- Hf2V3Fe (R-3m), Sc substituting for Hf, 1 in 8: r2SCAN meta-GGA substitution energy 0.82 eV